According to HSE06 hybrid DFT, a neutral tin monovacancy in Ba$_2$SnBi$_2$ (P4/mbm) (30-atom cell) has a near-Fermi-level density of states (DOS, window half-width ≈ 0.4 eV) of 0.344 states/eV per atom. According to DFT-LDA, MgTi3C (Pm-3m) has a near-Fermi-level density of states (DOS, window half-width ≈ 0.4 eV) of 0.663 states/eV per atom.